Si substituting for Cu at the metastable form of the Σ5 (310)[001] symmetric tilt grain boundary in θ-CuAl2, one solute atom per 0.91 nm² by DFT (PBEsol) (remark: not checked against measurements) → Rice-Wang change in work of separation per solute atom, solute at its most stable site on either fracture surface (negative if embrittling) -0.66 eV
rutile-based superlattice of TiO2 and SiO2 layered parallel to the (110) plane, 2 and 1 cation planes in turn, stress-free, space group Cmcm, the ideal rutile cell's axes a ≤ b by r2SCAN+rVV10 (remark: not checked against measurements; functionals give different space groups; one mode may be slightly unstable) → lattice constant a 4.497 angstrom, b 4.497 angstrom, cell parameter along the c axis 2.842 angstrom, V/f.u. 28.74 Å³, maximum lattice angle deviation from 90° 0.7 degrees
the gas-phase dissociation AsOF3 → AsOF2 + F by B2GP-PLYP-D3(BJ)//ωB97X-D3(BJ) (remark: not checked against measurements) → D_0 4.49 eV
clean (110) surface of RuAl, surface Al atom (bonded to 6 Ru and 3 Al, and to Sn of the adsorbate; 0.1 Å below the adsorbate-free surface's top heavy atom; one of 2 alike) beside intact adsorbed Sn(NMe2)4, adsorbed at an areal density of 1.00/nm² by r2SCAN ΔSCF on r2SCAN+rVV10 geometries (remark: its lab check passed, but had no case like this; partly dissociated, with a bond stretched by over 18%; its calibration, in a metal, may not carry over; at best metastable, as a reacted form is lower) → EB(Al 2p3/2) (EF = 0, calibrated to one experimental line) 71.72 eV